Relaxed structures from a DFT study of an O vacancy near the interface of amorphous SiO2 on β-Ga2O3(-201)

They can include metastable forms and reference structures, such as a clean host or a free molecule. Learned potentials proposed many of the starting structures, and made any amorphous part.

A periodic cell (Ga120O311Si66, charge +1, net moment 1 μB), relaxed in HSE06:
497
Lattice="10.9108 10.5813 0 -10.2616 10.5813 0 0 0 27.0751" pbc="T T T"
Ga -6.492 6.829 0.338
Ga 4.09 6.809 0.3
Ga -2.279 11.176 0.36
Ga 8.289 11.164 0.377
Ga -0.349 2.893 0.675
Ga 1.746 4.735 0.706
Ga -0.009 13.49 0.656
Ga 2.09 15.356 0.713
O -0.507 11.713 0.843
O -0.836 1.11 0.883
O 3.496 5.138 0.854
O -4.783 7.181 0.948
O 5.803 7.159 0.922
O -2.567 9.408 0.907
O 8.034 9.384 0.888
O 3.835 15.751 0.886
O 1.421 2.971 1.114
O -1.614 6.536 1.055
O 1.733 13.623 1.123
O -1.223 17.21 1.061
O 2.374 10.911 1.214
Ga 6.357 8.829 1.32
O 0.161 8.893 1.258
O 0.501 19.584 1.31
O 3.017 7.982 1.37
Ga -4.224 8.845 1.354
O -3.357 12.216 1.394
O 7.238 12.206 1.412
O -4.303 4.467 1.477
O -7.56 7.998 1.456
O -5.524 10.086 1.542
O 5.114 10.097 1.522
O -6.206 12.932 1.509
O 4.422 12.958 1.494
O -1.215 14.477 1.546
O -3.987 15.05 1.48
O -1.539 3.856 1.602
O 0.824 5.958 1.698
O 1.164 16.571 1.723
Ga -5.713 14.664 2.229
Ga 4.873 14.656 2.236
Ga -1.259 18.976 2.244
Ga -4.011 6.089 2.349
Ga -1.553 8.461 2.268
Ga 0.463 10.66 2.273
Ga -4.963 11.779 2.332
Ga 5.608 11.78 2.346
Ga -2.831 13.806 2.283
Ga 7.74 13.795 2.309
Ga -0.06 0.081 2.396
Ga 1.47 7.536 2.426
Ga 3.503 9.597 2.412
Ga 2.779 12.672 2.414
Ga -3.714 16.683 2.358
Ga -7.813 12.741 2.504
Ga -0.571 16.045 2.541
Ga 1.792 18.116 2.509
Ga -0.912 5.466 2.551
Ga -7.003 9.485 2.577
O -3.374 7.996 2.982
O 7.176 7.99 2.971
O 0.75 1.506 3.279
O -8.875 9.332 3.344
O 1.694 9.304 3.324
O 9.411 9.995 3.331
O -1.079 10.059 3.25
O 1.089 12.106 3.304
O 2.959 3.7 3.434
O 5.051 5.661 3.402
O -0.551 7.285 3.416
O -6.871 11.284 3.444
O 3.285 14.251 3.408
O -2.311 15.923 3.445
O 5.41 16.225 3.413
O -0.203 17.88 3.429
O -2.638 5.325 3.468
O 3.786 11.316 3.462
O -4.518 13.43 3.45
O 6.101 13.438 3.47
O -2.059 2.226 3.641
O -3.914 10.651 3.62
O 6.636 10.67 3.646
O -1.746 12.856 3.625
O 0.127 4.35 3.72
O 4.519 8.514 3.664
O 0.445 14.947 3.727
O 2.306 6.528 3.788
O -5.988 8.467 3.756
O 2.662 17.094 3.829
Ga -0.396 2.681 4.227
Ga -2.248 11.188 4.159
Ga 8.278 11.18 4.219
Ga -0.054 13.256 4.204
Ga 1.81 4.836 4.268
Ga -6.522 6.802 4.332
Ga 4.024 6.863 4.278
Ga -4.325 9.009 4.308
Ga 6.164 9.027 4.264
Ga 2.152 15.38 4.257
Ga 1.536 9.41 5.228
Ga -2.825 5.225 5.314
Ga -0.66 7.318 5.291
Ga -9.054 9.413 5.269
Ga -6.867 11.497 5.327
Ga 3.729 11.507 5.312
Ga -4.681 13.649 5.269
Ga 5.907 13.657 5.281
Ga -2.496 15.802 5.296
Ga -0.338 17.901 5.304
O 1.022 7.758 5.848
O -7.364 9.812 5.84
O 3.213 9.824 5.838
O -5.177 11.963 5.845
O -2.985 14.121 5.835
O -3.305 3.541 5.857
O -1.125 5.639 5.882
O 5.41 11.981 5.878
O -0.804 16.221 5.879
O 1.348 18.338 5.855
O 0.038 0.037 6.015
O -4.018 6.414 6.037
O 6.572 6.406 6.022
O -1.879 8.503 5.986
O 8.717 8.505 6.01
O 0.373 10.607 6.012
O -2.378 11.288 6.033
O -0.505 2.802 6.082
O 1.665 4.905 6.115
O -6.743 7.009 6.148
O 3.838 7.012 6.112
O -4.564 9.158 6.109
O 6.006 9.151 6.084
O 8.193 11.294 6.076
O -8.021 12.712 6.077
O 2.577 12.712 6.091
O -0.179 13.379 6.068
O -5.834 14.819 6.088
O 4.755 14.833 6.096
O 1.994 15.481 6.113
Ga -1.206 10.036 7.032
Ga 0.682 1.558 7.102
Ga -2.306 2.459 7.098
Ga 2.884 3.661 7.129
Ga -0.092 4.545 7.124
Ga -5.541 5.779 7.139
Ga 5.043 5.781 7.106
Ga 2.072 6.663 7.099
Ga -3.392 7.917 7.13
Ga 7.185 7.916 7.109
Ga -6.359 8.788 7.148
Ga 4.222 8.794 7.126
Ga 9.371 10.035 7.055
Ga -4.178 10.934 7.13
Ga 6.4 10.94 7.146
Ga 1.013 12.132 7.085
Ga -1.973 13.035 7.069
Ga 3.209 14.238 7.134
Ga 0.234 15.119 7.114
Ga 2.396 17.234 7.108
O -1.102 1.22 8.097
O 3.264 5.405 8.124
O 0.524 6.082 8.126
O -5.145 7.544 8.115
O 5.434 7.542 8.094
O -7.922 8.2 8.108
O 2.668 8.2 8.102
O -2.974 9.678 8.085
O 7.598 9.675 8.087
O -5.75 10.358 8.107
O 4.833 10.353 8.111
O -0.779 11.798 8.083
O -3.509 12.461 8.139
O -1.331 14.53 8.147
O 3.587 15.982 8.14
O 0.842 16.661 8.12
O 1.09 3.307 8.162
O -1.649 3.952 8.165
O -0.184 8.944 8.239
O 7.081 12.461 8.174
O 1.412 13.889 8.162
O 0.142 19.527 8.248
O -4.487 4.71 8.331
O -2.337 6.806 8.294
O -8.566 11.058 8.316
O 2.015 11.062 8.321
O -4.168 15.293 8.312
O -2.021 17.39 8.288
O -6.348 13.182 8.373
O 4.239 13.186 8.387
Ga -0.652 7.279 8.84
Ga -0.335 17.858 8.834
Ga -2.815 5.146 8.928
Ga -9.087 9.388 8.87
Ga 1.499 9.387 8.859
Ga -2.495 15.726 8.909
Ga -6.896 11.521 8.982
Ga 3.686 11.521 8.981
Ga -4.673 13.643 8.966
Ga 5.911 13.642 8.988
Ga -1.239 1.331 9.947
Ga -0.908 11.909 9.932
Ga 0.951 3.418 10.046
Ga 3.128 5.515 9.983
Ga -5.315 7.659 9.983
Ga 5.268 7.66 9.961
Ga -3.153 9.81 9.958
Ga 7.426 9.81 9.96
Ga 1.277 13.998 10.042
Ga 3.452 16.095 9.997
O -3.589 8.081 10.402
O 6.991 8.081 10.397
O -1.429 10.237 10.398
O 9.151 10.237 10.398
O -5.763 5.954 10.477
O 4.823 5.956 10.464
O 0.417 1.762 10.575
O 2.633 3.866 10.609
O 0.741 12.343 10.576
O 2.955 14.447 10.62
O -0.764 7.299 10.688
O -6.403 8.909 10.687
O 4.185 8.909 10.68
O 1.312 9.405 10.689
O -0.441 17.882 10.683
O 1.636 19.992 10.697
O -2.917 5.197 10.793
O 2.029 6.759 10.765
O -4.284 10.939 10.812
O 6.302 10.941 10.82
O -7.12 11.717 10.79
O 3.468 11.717 10.792
O -4.631 13.816 10.817
O 5.955 13.818 10.837
O -2.595 15.777 10.778
O 2.352 17.343 10.769
O -0.227 4.569 10.937
O 0.098 15.151 10.929
O -1.94 12.861 11.259
O 8.644 12.863 11.274
Ga -2.609 7.035 11.618
Ga -0.363 9.167 11.611
Ga -2.289 17.615 11.608
Ga -0.044 19.748 11.61
Ga 0.496 6.178 11.694
Ga -7.893 8.363 11.747
Ga 2.696 8.362 11.738
Ga 0.816 16.758 11.692
Ga -4.525 15.497 11.807
Ga 6.061 15.496 11.825
Ga -8.776 11.277 11.913
Ga 1.812 11.278 11.911
Ga -1.815 4.135 11.996
Ga -5.926 10.447 11.955
Ga 4.66 10.445 11.954
Ga -3.839 12.413 11.964
Ga 6.744 12.411 11.978
Ga -6.725 13.376 12.022
Ga 3.859 13.375 12.031
Ga -1.491 14.714 11.981
O 8.638 8.649 12.45
O -1.944 8.65 12.454
O -4.222 6.478 12.627
O 6.365 6.473 12.622
O 0.116 10.748 12.634
O 10.698 10.75 12.633
O -7.65 9.998 12.684
O 2.936 9.995 12.68
O 4.192 4.415 12.829
O 0.692 7.861 12.831
O -5.501 12.165 12.771
O 5.081 12.162 12.78
O 4.515 14.996 12.842
O 1.014 18.438 12.829
O 1.922 2.305 12.927
Ga -1.139 11.988 12.926
Ga 9.444 11.989 12.939
O 2.244 12.884 12.932
O -1.294 16.532 12.939
O 1.421 5.152 13.012
O -1.619 5.952 12.951
O -6.935 7.276 13.003
O 3.653 7.275 12.997
O 1.743 15.734 13.014
O -4.889 9.37 13.175
O 5.698 9.369 13.172
O -3.283 14.275 13.159
O 7.305 14.278 13.179
O -0.896 3.099 13.35
O -2.782 11.323 13.331
O 7.803 11.322 13.343
O -0.574 13.681 13.34
Ga -3.113 9.513 13.531
Ga 7.472 9.51 13.533
Ga 3.092 5.682 13.591
Ga 3.413 16.264 13.598
Ga 0.843 3.539 13.742
Ga -5.205 7.638 13.72
Ga 5.381 7.636 13.712
Ga 1.163 14.121 13.742
Si -2.174 6.582 14.422
Si -1.852 17.158 14.411
O 7.384 7.849 14.516
O -3.203 7.854 14.52
Si 0.555 7.89 14.464
Si 0.875 18.463 14.461
Si -3.595 3.879 14.834
Si -3.274 14.457 14.813
O 1.174 19.963 14.939
O 1.659 6.861 15.048
O -0.813 7.237 15.042
O 0.868 9.384 14.955
O -0.49 17.804 15.037
O 1.982 17.441 15.053
O -2.786 5.263 15.167
O -2.463 15.837 15.151
O 0.758 4.193 15.449
O -5.76 7.253 15.406
O 4.829 7.267 15.401
O -2.614 13.139 15.504
O 7.984 13.145 15.524
O -4.76 14.576 15.481
O 5.829 14.574 15.504
O 1.076 14.774 15.45
O 3.147 5.172 15.648
O -0.992 11 15.601
O 9.584 10.995 15.627
O 3.469 15.746 15.648
Si 1.507 5.505 15.949
Si 1.831 16.082 15.951
Si -10.095 10.454 16.084
Si 0.492 10.461 16.091
O 1.161 1.153 16.252
O 1.485 11.738 16.285
Si 4.191 4.113 16.396
Si -2.145 11.871 16.379
Si 8.433 11.87 16.403
O -7.005 13.385 16.396
O 3.577 13.383 16.417
Si 4.511 14.692 16.408
Si -5.728 8.05 16.763
Si 4.861 8.058 16.761
O -6.68 9.385 16.834
O 3.899 9.385 16.847
O -3.38 10.954 16.892
O 7.182 10.967 16.904
O -4.203 8.506 17.129
O 6.384 8.519 17.134
Si -8.134 12.602 17.249
Si 2.456 12.601 17.283
O 0.942 5.961 17.363
O 0.499 9.595 17.442
O 1.281 16.532 17.372
O 0.86 20.162 17.429
O -1.673 1.742 17.716
O -1.325 12.349 17.675
O 4.506 4.594 17.916
O 4.809 15.179 17.93
O -6.319 7.165 18.005
O 4.277 7.16 17.996
Si -3.831 9.813 17.988
Si 6.745 9.823 18.003
O -2.464 4.161 18.196
O -7.241 11.66 18.181
O 3.353 11.655 18.206
O -2.085 14.783 18.18
O 1.294 2.981 18.256
Si -6.77 10.139 18.276
Si 3.803 10.128 18.294
O 1.645 13.56 18.311
O -1.438 6.442 18.723
O -1.085 17.063 18.73
Si -5.711 5.923 18.817
Si 4.906 5.922 18.797
O -4.109 6.127 18.825
Si 0.182 6.294 18.754
O 5.357 10.148 18.829
O -5.217 10.159 18.807
Si -1.76 13.354 18.838
O -3.755 16.716 18.793
Si 0.531 16.881 18.764
Si -2.11 2.748 18.88
Si 0.981 9.239 18.942
Si 1.339 19.816 18.932
O -2.597 9.53 19.006
O 7.988 9.559 19.018
Si -2.677 5.477 19.114
O -7.988 9.484 19.145
O 2.568 9.479 19.147
Si -2.32 16.088 19.109
O 0.752 7.686 19.286
O 1.123 18.266 19.29
O -3.136 12.841 19.518
O 7.428 12.81 19.576
Si 0.665 3.466 19.675
O 0.567 5.076 19.725
Si 0.982 14.05 19.714
O 0.895 15.661 19.742
O -0.06 10.115 19.843
O -0.506 13.427 19.845
O 0.294 20.699 19.817
O -0.823 2.848 19.853
O 4.36 5.915 20.32
Si -1.61 9.81 20.265
Si 9.009 9.825 20.253
O 4.629 16.493 20.334
O -2.679 4.98 20.652
O -2.328 15.607 20.654
O 1.556 3.058 20.938
Si -3.32 12.208 21
O 1.776 13.642 21.036
O -2.237 11.03 21.098
O 8.438 11.054 21.112
O -4.838 11.67 21.136
Si 7.276 12.157 21.059
O -1.5 8.574 21.307
O 5.818 11.493 21.277
O -1.142 19.17 21.293
O 3.317 10.296 21.732
O -7.274 10.372 21.697
Si 4.439 5.616 21.925
Si 4.712 16.18 21.94
Si -3.288 4.366 22.024
Si -2.92 14.97 22.025
Si -6.097 11.459 22.119
O 7.649 13.331 22.099
O -2.89 13.352 22.054
Si 4.475 11.397 22.174
O 3.873 12.874 22.237
O -4.487 15.325 22.168
O 6.062 15.327 22.164
Si 2.344 3.395 22.301
O 3.066 4.834 22.302
Si 2.67 13.92 22.345
O 3.36 15.378 22.345
O -6.747 12.891 22.402
O 0.877 8.803 22.54
O 1.233 19.437 22.522
Si -0.413 19.28 22.739
Si -0.772 8.67 22.757
Si 2.163 9.785 22.817
Si -8.441 9.899 22.778
O -6.091 6.871 22.949
O 4.564 6.887 22.927
O -2.333 4.942 23.178
O -9.158 11.282 23.169
O -1.967 15.531 23.197
O 1.517 11.169 23.308
O -1.309 10.022 23.487
O 9.293 10.029 23.495
O -5.476 10.971 23.522
O -0.904 17.962 23.534
O 1.33 3.236 23.583
O -1.295 7.371 23.576
O 4.92 11.048 23.686
O 1.771 13.686 23.702
O 3.063 9.184 24.013
O -7.561 9.39 24.04
Si -2.331 6.238 24.14
Si -1.944 16.854 24.131
Si 0.864 1.842 24.262
O -3.872 6.64 24.298
O 6.776 6.671 24.283
Si -5.396 7.146 24.419
Si 5.248 7.164 24.402
Si 1.238 12.313 24.385
Si -6.117 9.949 24.568
Si 4.397 9.88 24.65
O -0.682 1.678 24.713
O -5.128 8.721 24.727
O 5.507 8.742 24.725
O -0.338 12.186 24.74
Si -1.271 10.832 24.88
Si 9.37 10.859 24.873
O -1.855 5.803 25.604
O -6.335 6.628 25.614
O 4.308 6.611 25.582
O -2.589 11.315 25.646
O -8.536 12.151 25.624
O -1.432 16.529 25.611
O 8.042 11.265 25.66
O 1.979 12.027 25.813
O -0.688 9.695 25.908
O -0.145 20.377 25.862
O -6.366 10.704 25.982
O 4.056 10.49 26.112
O 0.238 7.224 26.317
O 1.778 9.39 26.315
O 0.703 17.943 26.389
O -8.635 9.608 26.589
Si -7.837 11.023 26.555
O 0.112 4.612 26.735
Si 0.356 8.781 26.683
Si 2.561 10.762 26.657
O 0.495 15.303 26.718
Si -0.795 6.036 26.773
Si -0.363 16.741 26.778
Si 0.827 19.506 26.759

A periodic cell (Ga120O311Si66), relaxed in HSE06:
497
Lattice="10.9108 10.5813 0 -10.2616 10.5813 0 0 0 27.0751" pbc="T T T"
Ga 4.088 6.844 0.306
Ga -6.473 6.856 0.276
Ga -2.26 11.199 0.374
Ga 8.316 11.177 0.377
Ga -0.325 2.872 0.665
Ga 1.752 4.753 0.7
Ga 0.004 13.502 0.664
Ga 2.086 15.371 0.695
O 3.5 5.172 0.842
O -0.478 11.719 0.843
O 3.84 15.77 0.814
O -0.807 1.09 0.89
O -4.758 7.193 0.904
O 5.804 7.19 0.916
O -2.519 9.421 0.909
O 8.024 9.407 0.906
O -1.616 6.52 1.042
O 1.43 3.003 1.122
O 1.756 13.633 1.114
O -1.278 17.16 1.066
O 2.385 10.918 1.218
Ga -4.189 8.85 1.315
O 0.176 8.892 1.275
Ga 6.354 8.854 1.332
O 0.487 19.487 1.298
O -7.55 8.001 1.369
O 3.026 8.008 1.389
O 7.256 12.223 1.412
O -3.305 12.262 1.407
O -4.297 4.49 1.473
O -5.39 10.148 1.544
O 5.117 10.127 1.536
O -6.155 12.979 1.498
O 4.436 12.982 1.491
O -3.971 15.082 1.473
O -1.518 3.847 1.589
O -1.188 14.476 1.587
O 0.834 5.974 1.702
O 1.158 16.577 1.705
Ga -5.704 14.697 2.217
Ga 4.876 14.697 2.213
Ga -4.009 6.122 2.334
Ga -1.554 8.497 2.303
Ga -7.08 9.68 2.297
Ga 0.481 10.682 2.278
Ga -4.92 11.83 2.333
Ga 5.627 11.81 2.344
Ga 7.753 13.819 2.301
Ga -2.814 13.851 2.315
Ga -3.699 16.707 2.348
Ga -1.255 19.01 2.261
Ga 0.039 0.063 2.372
Ga 1.47 7.557 2.425
Ga 3.508 9.623 2.425
Ga 2.795 12.704 2.414
Ga 1.811 18.153 2.422
Ga -0.905 5.47 2.531
Ga -7.784 12.733 2.455
Ga -0.57 16.063 2.557
O -3.392 8.032 2.978
O 7.174 8.007 2.98
O 0.77 1.529 3.292
O 1.7 9.329 3.334
O -8.913 9.355 3.311
O 9.451 10.025 3.307
O -1.056 10.086 3.269
O 1.108 12.133 3.306
O 2.965 3.72 3.408
O -5.524 5.719 3.374
O 5.055 5.698 3.388
O -0.557 7.301 3.417
O -6.824 11.352 3.44
O 3.296 14.301 3.386
O -0.248 17.87 3.432
O -2.637 5.338 3.451
O 3.793 11.347 3.467
O -4.484 13.48 3.461
O 6.105 13.468 3.463
O -2.322 15.908 3.458
O -6.082 8.595 3.633
O -3.893 10.724 3.649
O 6.656 10.691 3.649
O -2.061 2.263 3.653
O 0.121 4.38 3.73
O 4.52 8.548 3.681
O -1.726 12.881 3.66
O 0.46 14.977 3.743
O 2.302 6.554 3.797
O 2.636 17.151 3.791
Ga -0.378 2.692 4.207
Ga 1.819 4.846 4.247
Ga -6.549 6.929 4.242
Ga -4.431 9.091 4.234
Ga -2.224 11.211 4.182
Ga 8.312 11.195 4.197
Ga -0.032 13.283 4.21
Ga 2.169 15.432 4.238
Ga 4.025 6.887 4.272
Ga 6.172 9.053 4.268
Ga -9.047 9.426 5.222
Ga 1.541 9.427 5.233
Ga -2.811 5.229 5.294
Ga -0.651 7.327 5.289
Ga -6.86 11.518 5.299
Ga 3.736 11.523 5.314
Ga -4.67 13.663 5.273
Ga 5.92 13.664 5.273
Ga -2.492 15.81 5.303
Ga -0.335 17.909 5.296
O -7.374 9.841 5.836
O 3.216 9.844 5.849
O 1.347 18.36 5.848
O -3.299 3.554 5.858
O -1.12 5.652 5.884
O 1.026 7.777 5.855
O -5.177 11.987 5.862
O 5.418 11.992 5.88
O -2.982 14.136 5.866
O -0.804 16.235 5.894
O -4 6.414 6.027
O 6.579 6.417 6.033
O -1.854 8.516 6.001
O 8.722 8.513 6.013
O -10.212 10.622 6.011
O 0.381 10.624 6.02
O -0.495 2.811 6.074
O 1.675 4.919 6.106
O -6.733 7.039 6.092
O 3.845 7.029 6.112
O -4.573 9.168 6.064
O 6.012 9.164 6.088
O -2.367 11.304 6.054
O 8.206 11.3 6.065
O -8.008 12.725 6.082
O 2.584 12.728 6.092
O -0.166 13.397 6.078
O -5.824 14.835 6.091
O 4.765 14.836 6.087
O 2.007 15.505 6.099
Ga -1.197 10.045 7.037
Ga 9.386 10.043 7.04
Ga 0.694 1.562 7.083
Ga -2.291 2.467 7.082
Ga 2.891 3.672 7.12
Ga -0.082 4.552 7.112
Ga -5.535 5.798 7.089
Ga 5.049 5.794 7.105
Ga 2.078 6.673 7.091
Ga -3.389 7.931 7.089
Ga 7.194 7.928 7.11
Ga -6.355 8.804 7.111
Ga 4.229 8.807 7.126
Ga -4.173 10.946 7.119
Ga 6.413 10.949 7.138
Ga 1.021 12.148 7.088
Ga -1.965 13.046 7.08
Ga 3.219 14.258 7.118
Ga 0.243 15.133 7.11
Ga 2.405 17.255 7.078
O -1.094 1.226 8.088
O 3.268 5.417 8.123
O 0.529 6.092 8.121
O -5.143 7.558 8.084
O 5.439 7.555 8.098
O -7.909 8.209 8.094
O 2.675 8.21 8.106
O -2.982 9.685 8.074
O 7.604 9.685 8.088
O -5.742 10.364 8.1
O 4.843 10.366 8.115
O -0.769 11.809 8.091
O 3.597 16.005 8.114
O 0.856 16.675 8.116
O 1.096 3.319 8.157
O -1.642 3.962 8.159
O -3.499 12.466 8.156
O 7.092 12.471 8.168
O 1.423 13.906 8.159
O -1.318 14.54 8.163
O -4.491 4.73 8.316
O -2.341 6.825 8.288
O -0.18 8.96 8.253
O -8.565 11.072 8.32
O 2.021 11.076 8.328
O -4.167 15.308 8.324
O -2.017 17.402 8.299
O 0.145 19.539 8.251
O -6.346 13.198 8.379
O 4.241 13.203 8.383
Ga -0.653 7.287 8.828
Ga -0.326 17.866 8.829
Ga -2.815 5.16 8.902
Ga -9.076 9.394 8.855
Ga 1.508 9.398 8.86
Ga -2.489 15.735 8.91
Ga -6.89 11.53 8.968
Ga 3.695 11.537 8.974
Ga -4.668 13.651 8.966
Ga 5.919 13.659 8.966
Ga -1.234 1.334 9.931
Ga -5.314 7.67 9.947
Ga -3.158 9.818 9.944
Ga -0.909 11.917 9.933
Ga 0.954 3.423 10.034
Ga 3.129 5.523 9.977
Ga 5.27 7.668 9.961
Ga 7.428 9.818 9.957
Ga 1.277 14.008 10.036
Ga 3.452 16.107 9.968
O -3.594 8.091 10.399
O 6.991 8.09 10.406
O -1.437 10.246 10.403
O 9.152 10.245 10.404
O -5.767 5.971 10.462
O 4.82 5.967 10.471
O 0.415 1.77 10.576
O 2.631 3.877 10.611
O 0.739 12.355 10.58
O 2.955 14.463 10.609
O -0.763 7.304 10.681
O -6.397 8.913 10.677
O 4.189 8.913 10.689
O 1.316 9.413 10.694
O -0.438 17.885 10.683
O 1.641 19.993 10.688
O -2.919 5.201 10.776
O 2.034 6.766 10.77
O -4.282 10.945 10.815
O 6.305 10.945 10.827
O -7.115 11.723 10.781
O 3.47 11.727 10.788
O -4.634 13.822 10.821
O 5.952 13.824 10.821
O -2.595 15.782 10.783
O 2.357 17.348 10.765
O -0.222 4.574 10.932
O 0.1 15.157 10.934
O -1.943 12.868 11.263
O 8.645 12.867 11.26
Ga -2.611 7.036 11.603
Ga -0.365 9.169 11.605
Ga -2.286 17.618 11.61
Ga -0.039 19.749 11.605
Ga 0.499 6.181 11.687
Ga -7.885 8.366 11.735
Ga 2.7 8.367 11.743
Ga 0.823 16.764 11.687
Ga -4.526 15.502 11.804
Ga 6.057 15.507 11.796
Ga -5.921 10.449 11.945
Ga -8.772 11.279 11.901
Ga 1.813 11.282 11.905
Ga -1.814 4.136 11.977
Ga 4.665 10.451 11.955
Ga -3.841 12.42 11.969
Ga 6.745 12.425 11.976
Ga -6.723 13.377 12.012
Ga 3.862 13.379 12.011
Ga -1.49 14.719 11.983
O -1.941 8.645 12.454
O 8.645 8.648 12.455
O -4.221 6.473 12.622
O 6.364 6.475 12.626
O 10.705 10.75 12.631
O 0.116 10.751 12.632
O -7.646 10.001 12.675
O 2.938 10.003 12.681
O 4.194 4.416 12.829
O 0.687 7.853 12.832
O -5.504 12.166 12.771
O 5.082 12.17 12.776
O 4.52 15 12.824
O 1.014 18.44 12.832
O 1.925 2.305 12.923
O -1.628 5.944 12.94
Ga -1.142 11.991 12.917
Ga 9.447 11.989 12.916
O 2.249 12.891 12.924
O -1.301 16.528 12.946
O 1.42 5.156 13.016
O -6.936 7.281 13.004
O 3.648 7.281 13.013
O 1.743 15.74 13.014
O -4.888 9.37 13.171
O 5.696 9.371 13.183
O -3.29 14.264 13.172
O 7.301 14.255 13.166
O -0.898 3.099 13.337
O -2.78 11.322 13.334
O 7.809 11.322 13.338
O -0.576 13.681 13.34
Ga -3.113 9.51 13.523
Ga 7.474 9.511 13.527
Ga 3.094 5.678 13.588
Ga 3.418 16.262 13.582
Ga 0.84 3.538 13.731
Ga -5.204 7.637 13.714
Ga 5.383 7.636 13.72
Ga 1.163 14.123 13.732
Si -2.19 6.567 14.41
Si -1.86 17.153 14.416
O -3.207 7.848 14.515
O 7.382 7.849 14.518
Si 0.539 7.874 14.463
Si 0.871 18.465 14.464
Si -3.608 3.856 14.82
Si -3.287 14.445 14.826
O 0.834 9.375 14.944
O 1.177 19.964 14.949
O -0.825 7.21 15.038
O -0.495 17.802 15.039
O 1.647 6.858 15.067
O 1.977 17.445 15.061
O -2.809 5.247 15.151
O -2.481 15.832 15.158
O 0.746 4.182 15.442
O 4.838 7.242 15.409
O -5.753 7.258 15.404
O 1.068 14.772 15.441
O -2.621 13.129 15.522
O 7.972 13.127 15.522
O -4.777 14.546 15.497
O 5.81 14.537 15.481
O 3.139 5.156 15.642
O -1.019 10.98 15.639
O 9.585 10.984 15.635
O 3.465 15.737 15.629
Si 1.5 5.489 15.947
Si 1.828 16.078 15.942
Si -10.101 10.44 16.108
Si 0.471 10.438 16.098
O 1.147 1.138 16.329
O 1.462 11.717 16.291
Si 4.174 4.101 16.412
Si -2.177 11.854 16.403
Si 8.426 11.854 16.4
O 3.538 13.379 16.419
Si 4.496 14.672 16.389
O -7.047 13.391 16.459
Si -5.724 8.041 16.769
Si 4.865 8.035 16.768
O 3.916 9.373 16.836
O -6.669 9.38 16.852
O -3.422 10.942 16.904
O 7.185 10.936 16.902
O -4.201 8.49 17.16
O 6.389 8.488 17.15
Si -8.147 12.585 17.33
Si 2.432 12.58 17.289
O 0.949 5.914 17.376
O 0.509 9.55 17.433
O 1.282 16.509 17.372
O 0.834 20.121 17.437
O -1.39 12.313 17.725
O 9.218 12.313 17.719
O 4.498 4.593 17.925
O 4.814 15.157 17.904
O -6.331 7.143 17.993
O 4.264 7.153 18.006
Si -3.84 9.803 18.018
Si 6.752 9.798 18.01
O -2.504 4.142 18.186
O -7.222 11.638 18.226
O 3.35 11.636 18.196
O -2.204 14.723 18.201
Si -6.772 10.111 18.304
Si 3.813 10.112 18.284
O 1.606 13.511 18.329
O 1.297 2.927 18.385
O -1.442 6.418 18.704
O -1.111 16.991 18.703
Si -5.714 5.899 18.796
Si 4.878 5.915 18.82
O -4.115 6.124 18.806
Si 0.178 6.263 18.757
O -5.224 10.129 18.849
O 5.362 10.136 18.826
O -3.784 16.721 18.841
Si 0.509 16.844 18.754
Si -2.154 2.732 18.877
Si 1 9.201 18.932
Si -1.844 13.312 18.886
Si 1.32 19.781 18.939
O 7.989 9.529 19.031
O -2.593 9.551 19.03
Si -2.689 5.465 19.101
O -8.005 9.447 19.144
O 2.586 9.447 19.133
Si -2.361 16.048 19.118
O 0.76 7.653 19.282
O 1.081 18.232 19.293
O -3.202 12.781 19.602
O 7.387 12.781 19.569
O 0.539 5.059 19.75
Si 0.935 14.02 19.723
O 0.877 15.632 19.736
Si 0.606 3.447 19.767
O -0.025 10.088 19.831
O 0.289 20.67 19.83
O -0.891 2.841 19.87
O -0.562 13.423 19.856
O 4.307 5.884 20.333
Si -1.572 9.806 20.27
Si 9.006 9.8 20.272
O 4.625 16.439 20.306
O -2.694 4.974 20.64
O -2.343 15.561 20.658
O 1.348 3.084 21.131
O 8.441 11.043 21.108
O -2.111 11.054 21.12
Si -3.294 12.136 21.098
Si 7.27 12.133 21.06
O 1.716 13.624 21.055
O -1.485 8.562 21.304
O 5.827 11.448 21.299
O -1.156 19.163 21.332
O -4.717 11.424 21.368
O -7.241 10.253 21.743
O 3.328 10.264 21.726
Si 4.408 5.581 21.94
Si 4.718 16.143 21.913
Si -3.284 4.343 22.014
Si -2.938 14.945 22.038
O -6.707 12.868 22.068
O -2.905 13.327 22.114
O 7.658 13.309 22.088
O 6.06 15.28 22.148
Si -6.118 11.389 22.183
Si 4.464 11.386 22.166
O 3.863 12.863 22.151
O -4.502 15.31 22.167
Si 2.66 13.903 22.328
O 3.357 15.358 22.324
Si 2.364 3.32 22.359
O 3.06 4.778 22.353
O 0.887 8.787 22.53
O 1.225 19.382 22.536
Si -0.759 8.651 22.757
Si -8.395 9.764 22.841
Si 2.167 9.771 22.811
Si -0.417 19.278 22.778
O -6.061 6.85 22.882
O 4.528 6.869 22.919
O -2.309 4.908 23.158
O -1.977 15.537 23.184
O -9.013 11.158 23.339
O 1.522 11.165 23.277
O -1.304 9.989 23.504
O 9.355 10.068 23.512
O -1.256 7.333 23.554
O -0.946 17.979 23.59
O -5.802 11.148 23.747
O 4.859 11.098 23.704
O 1.802 13.666 23.708
O 1.596 3.058 23.781
O -7.519 9.144 24.04
O 3.053 9.186 24.023
Si -2.304 6.21 24.114
Si -1.981 16.841 24.142
O -3.84 6.622 24.235
O 6.738 6.654 24.27
Si -5.342 7.193 24.324
Si 5.223 7.181 24.382
Si 1.255 12.291 24.378
Si 1.085 1.681 24.489
O -5.015 8.779 24.486
O 5.52 8.766 24.641
Si -6.178 9.864 24.643
Si 4.391 9.888 24.645
O -0.321 12.168 24.727
O -0.496 1.585 24.878
Si -1.257 10.818 24.888
Si 9.414 10.854 24.924
O -1.848 5.789 25.587
O -6.266 6.738 25.553
O 4.284 6.682 25.581
O -1.518 16.436 25.617
O -2.568 11.315 25.655
O 8.087 11.371 25.656
O 2.003 11.992 25.797
O -0.663 9.697 25.918
O 9.921 9.674 25.932
O -8.369 11.968 25.863
O 4.073 10.452 26.129
O -6.405 10.305 26.171
O 0.233 7.223 26.317
O 1.793 9.367 26.335
O 0.606 17.834 26.347
O -8.767 9.439 26.411
O 0.125 4.619 26.727
Si 0.363 8.773 26.701
Si 2.575 10.74 26.666
O 0.45 15.241 26.724
Si 0.729 19.392 26.726
Si -0.796 6.026 26.764
Si -0.449 16.66 26.782
Si -7.844 10.729 26.856
